First-principles data

optB88-vdW//rev-vdW-DF2 run on Ru(Me-amd)2(CO)2 adsorbed on Ru(0001) precovered with 5.0 O per nm², 1.59 nm² cell, Me-amd: N,N'-dimethylacetamidinate (remark: the same calculation in rev-vdW-DF2 missed its lab check on clean surfaces) finished: adsorption energy (negative if bound) = -3.75 eV, change in adsorption energy from the clean surface (positive if weaker) = 0.86 eV